With r²SCAN, we obtain for the (100) facet of niobium vanadium carbide (NbVC) [Pnma] (film thickness 15.7 Å) an E_surf of 3.30 J/m2. Calculations on the (11-20) facet of tantalum molybdenum nitride (Ta2MoN3) [P-6m2] (film thickness 5.8 Å) with PET-OMat-S (machine-learned potential) yield an E_surf of 2.12 J/m2. Calculations on the (101) facet of calcium lanthanum cobalt germanide (CaLaCo4Ge4) [P4/mmm] (film thickness 14.8 Å) with DFT-LDA (remark: doubtful: it includes the strain energy of another functional's geometry) yield an E_surf of 1.70 J/m2. Calculations on the (110) surface of Co2Cu5 [I4/mmm] (8.8 Å film) with r²SCAN yield an E_surf of 1.94 J/m2. Calculations on the (001) facet of Sr-Ca-Ag compound SrCa4Ag2 [P2_1/m] (film thickness 8.2 Å) with MS0 (remark: doubtful: it includes the strain energy of another functional's geometry) yield an E_surf of 0.52 J/m2. Calculations on the (11-20) facet of Co-Au-Cu-Sn compound Co2AuCu3Sn6 [P312] (film thickness 10.6 Å) with HSE (remark: doubtful: it includes the strain energy of another functional's geometry) yield an E_surf of 1.06 J/m2. Calculations on the (001) facet of Co-Pt compound CoPt2 [Cmcm] (film thickness 5.7 Å) with DFT-LDA (remark: doubtful: it includes the strain energy of another functional's geometry) yield an E_surf of 2.94 J/m2. Calculations on the (100) facet of gallium aluminum phosphide (Ga3Al2P5) [C2] (film thickness 4.3 Å) with r2SCAN+D3(BJ) (remark: doubtful: it includes the strain energy of another functional's geometry) yield an E_surf of 1.70 J/m2. Calculations on the (010) surface of Mg3HfTi2N6 [C2/m] (13.8 Å film) with DFT-LDA (remark: doubtful: it includes the strain energy of another functional's geometry) yield an E_surf of 2.72 J/m2. Calculations on the (10-10) facet of potassium copper antimonide (K5CuSb2) [R-3m] (film thickness 8.5 Å) with PET-OMat-S (machine-learned potential) yield an E_surf of 0.28 J/m2. Calculations on the (100) surface of SrCaSi4 [I-4m2] (10.8 Å film) with r²SCAN yield an E_surf of 0.85 J/m2. With r²SCAN, we obtain for the (11-20) facet of U-Au-Sn compound UAuSn [P6_3/mmc] (film thickness 5.0 Å) an E_surf of 0.90 J/m2.